Computed values

crystal; symmetry; system; functional; remark; result
Sc_Al in NiAl(100) (Al termination, depth 2.9 Å); -; -; r2SCAN+rVV10 on rescaled rev-vdW-DF2 geometries; the same calculation in rev-vdW-DF2 missed its lab check on pure metals; segregation energy (from the like site 5.7 Å deep, negative if this site is favored) -0.26 eV
Nb in place of one Co atom 3.0 Å below the Co/Si-terminated CoSi(100) surface; -; -; RPBE on rescaled rev-vdW-DF2 geometries; the same calculation in rev-vdW-DF2 missed its lab check on pure metals; segregation energy (from the like site 4.3 Å deep, negative if this site is favored) -0.46 eV
one sulfur atom incorporated on the silicon sublattice of Ti5Si3 at 2.6 Å below the Si/Ti-terminated (0001) face; -; -; rev-vdW-DF2; "this method missed its lab check on pure metals; reference state: not fully relaxed"; segregation energy (from the like site 5.1 Å deep, negative if this site is favored) -0.02 eV
Re; P63/mmc, no. 194; Co replacing Re at the I_2 fault, (0001) plane,; PBEsol on r2SCAN geometries; not checked against measurements; "segregation energy (on the site nearest the fault plane, negative if bound) 0.134 eV; segregation energy (on the lowest site near the fault, negative if bound) 0.001 eV"
CSi; P63mc, no. 186; one O atom replacing one Si atom at the (3,1)-type single Shockley SF on (0001), polytype 4H, Zhdanov numbers along the outward normal of the Si face, net charge 0; HSE06 on r2SCAN geometries (VASP); not checked against measurements; "segregation energy (on the site nearest the fault plane, negative if bound, from the bulk's hexagonal site) 0.006 eV; segregation energy (on the lowest site near the fault, negative if bound, from the bulk's hexagonal site) -0.011 eV"
Au; Fm-3m, no. 225; tellurium on a gold site at a coherent twin boundary (CTB) on (111); RPBE on rescaled r2SCAN geometries (VASP); not checked against measurements; segregation energy (on the site nearest the fault plane, negative if bound) -0.052 eV